Calculated properties

neutral Si–O bond hydrolysis in SiF3–OSiH3 (SiO2 cluster model) in water (microsolvated by 2 additional waters, in pure water, associative channel) was studied in PBE0-D3(BJ)/SMD//B3LYP-D4 (remark: this method missed its lab check), where its complexation free energy at 25 °C (reactant complex minus separated reactants) equals 23.4 kJ mol⁻¹, its Gibbs energy change from the separated reactants to the first intermediate (adduct) at 25 °C equals 8.3 kJ mol⁻¹, its ΔG‡(TS2, H transfer) measured from the separated reactants at 25 °C equals 28.3 kJ mol⁻¹, its Gibbs free energy of the second intermediate (adduct) relative to the separated reactants at 25 °C equals 13.8 kJ mol⁻¹, its TS3 free energy referenced to the free reactants (H transfer, 25 °C) equals 25.1 kJ mol⁻¹ and its Gibbs free energy of the third intermediate (adduct) relative to the separated reactants at 25 °C equals 26.7 kJ mol⁻¹.

Within PBE0-D3(BJ)/SMD//B3LYP-D4, Si-Si bond scission of SiH3-SiH3 by water in aqueous solution (silicon cluster model) (microsolvated by 4 additional waters, in pure water, associative channel) (remark: this method missed its lab check) is found to have a complexation free energy at 25 °C (reactant complex minus separated reactants) of 22.8 kJ mol⁻¹, a Gibbs energy change from the separated reactants to the first intermediate (adduct) at 25 °C of 110.6 kJ mol⁻¹, a free energy of the second transition state (Si–Si bond breaking) with respect to the isolated reactants at 25 °C of 123.1 kJ mol⁻¹, a relative Gibbs energy ΔG of INT2 (bond cleaved, incoming group bound to the central atom, 25 °C, separated reactants as zero) of 106.6 kJ mol⁻¹, a Gibbs free energy of TS3 (2 H transfers) relative to the separated reactants at 25 °C of 106.9 kJ mol⁻¹ and a G(product complex) − G(separated reactants) at 25 °C of -34.9 kJ mol⁻¹.

Within ωB97M-V/SMD//B3LYP-D4, acid hydrolysis of the Si–N bond in the silicon nitride cluster model SiF3-N(SiH3)2 by H3O⁺ in aqueous solution (1 extra explicit H2O, 1 M etchant, associative mechanism) (remark: this method missed its lab check; with so few waters the separated reactants lie too high, so the etchant seems too reactive) is found to have a complexation free energy at 25 °C (reactant complex minus separated reactants) of 32.2 kJ mol⁻¹, a Gibbs energy of activation Δ‡G for TS1 measured from the isolated reactants (formation of the Si-O bond, 25 °C) of 83.2 kJ mol⁻¹, a Gibbs energy change from the separated reactants to the first intermediate (adduct) at 25 °C of 74.7 kJ mol⁻¹, a ΔG‡(TS2, H transfer) measured from the separated reactants at 25 °C of 86.5 kJ mol⁻¹, a Gibbs free energy of the second intermediate (adduct) relative to the separated reactants at 25 °C of 38.4 kJ mol⁻¹ and a Gibbs energy of the third activated complex (breaking of the Si-N bond and transfer of H) minus that of the separated reactants at 25 °C of 55.7 kJ mol⁻¹.

HCl-induced splitting of InCl2(H2O)-NHIn(OH)2(H2O) (InN model cluster) at its In–N bond under aqueous conditions (route starting with metal binding of the new group, in 1 M pre-associated etchant with 3 extra explicit solvent waters) was studied in r2SCAN-D4/SMD//B3LYP-D4 (remark: this method missed its lab check; includes the metal's uptake of water; the metal may hold too few waters; forms with a further bridge, which can be much lower, were left out), where its complexation free energy at 25 °C (reactant complex minus separated reactants) equals -74.5 kJ mol⁻¹, its Gibbs energy of activation Δ‡G for TS1 measured from the isolated reactants (formation of the In-Cl bond, 25 °C) equals -56.8 kJ mol⁻¹, its ΔG of the intermediate vs. separated reactants (bond intact, new ligand other than H2O on the metal, 25 °C) equals -76.9 kJ mol⁻¹, its free energy of the second transition state (In–N bond breaking and 2 hydrogen transfers) with respect to the isolated reactants at 25 °C equals -16.8 kJ mol⁻¹ and its G(product complex) − G(separated reactants) at 25 °C equals -97.0 kJ mol⁻¹.

hydrolysis of Si(OH)3–N(CH3)SiH3 (a cluster mimicking SiCN) at the Si–N bond promoted by H3PO4(aq) (1 M etchant, 3 more waters treated explicitly, associative channel) was studied in ωB97M-V/SMD//B3LYP-D4 (remark: this method missed its lab check), where its complexation free energy at 25 °C (reactant complex minus separated reactants) equals 16.3 kJ mol⁻¹, its Gibbs energy of activation Δ‡G for TS1 measured from the isolated reactants (formation of the Si-O bond, 25 °C) equals 31.6 kJ mol⁻¹, its Gibbs energy change from the separated reactants to the first intermediate (adduct) at 25 °C equals 20.8 kJ mol⁻¹, its Gibbs free energy of the second intermediate (adduct) relative to the separated reactants at 25 °C equals 21.2 kJ mol⁻¹ and its G(product complex) − G(separated reactants) at 25 °C equals -49.6 kJ mol⁻¹.

Within ωB97M-V/C-PCM//B3LYP-D4, aqueous-phase acid hydrolysis by H3O⁺ of the Si–O linkage in titanium silicate modeled as the cluster SiF3-OTi(OH)3 (1 M etchant, 3 more waters treated explicitly, associative channel) (remark: this method missed its lab check; includes the metal's uptake of water; the metal may hold too few waters; forms with a further bridge, which can be much lower, were left out) is found to have a complexation free energy at 25 °C (reactant complex minus separated reactants) of -10.2 kJ mol⁻¹, a Gibbs energy of activation Δ‡G for TS1 measured from the isolated reactants (formation of the Si-O bond, 25 °C) of 12.2 kJ mol⁻¹, a Gibbs energy change from the separated reactants to the first intermediate (adduct) at 25 °C of 8.9 kJ mol⁻¹, a ΔG‡(TS2, H transfer) measured from the separated reactants at 25 °C of 20.0 kJ mol⁻¹, a Gibbs free energy of the second intermediate (adduct) relative to the separated reactants at 25 °C of 20.7 kJ mol⁻¹ and a ΔG‡ for Si-O bond cleavage via TS3 measured from the separated reactants at 25 °C of 33.5 kJ mol⁻¹.

Within ωB97M-V/C-PCM//B3LYP-D4, the aqueous oxidation of the Si-Si bond of SiF3-Si(GeH3)3 (a cluster model of SiGe) by H2O2 (3 further explicit waters, etchant at 1 mol/L, multistep oxidation) (remark: this method missed its lab check) is found to have a complexation free energy at 25 °C (reactant complex minus separated reactants) of 34.4 kJ mol⁻¹, an activation free energy ΔG‡ from the isolated reactants to TS1 at 25 °C (H transfer with formation of the Si-O bond) of 33.1 kJ mol⁻¹, a G(adduct intermediate) − G(separated reactants) at 25 °C of 48.0 kJ mol⁻¹, a Gibbs energy of the second transition state relative to the separated reactants (2 Si-O bonds form, Si-Si breaks, O-O breaks and H transfer, 25 °C) of 74.9 kJ/mol and a G(product complex) − G(separated reactants) at 25 °C of -476.7 kJ mol⁻¹.

HF-induced splitting of SiF3-OSiH3 (SiO2 model cluster) at its Si–O bond under aqueous conditions (1 M etchant, 2 more waters treated explicitly, associative channel) was studied in ωB97M-V/SMD//B3LYP-D4 (remark: this method missed its lab check), where its complexation free energy at 25 °C (reactant complex minus separated reactants) equals 23.0 kJ mol⁻¹, its activation free energy ΔG‡ from the isolated reactants to TS1 at 25 °C (H transfer with formation of the Si-F bond) equals 29.2 kJ mol⁻¹, its Gibbs energy change from the separated reactants to the first intermediate (adduct) at 25 °C equals 11.5 kJ mol⁻¹, its free energy of the second transition state (Si–O bond formation and hydrogen transfer) with respect to the isolated reactants at 25 °C equals 42.5 kJ mol⁻¹, its Gibbs free energy of the second intermediate (adduct) relative to the separated reactants at 25 °C equals 4.2 kJ mol⁻¹ and its ΔG‡ for Si-O bond cleavage via TS3 measured from the separated reactants at 25 °C equals 32.6 kJ mol⁻¹.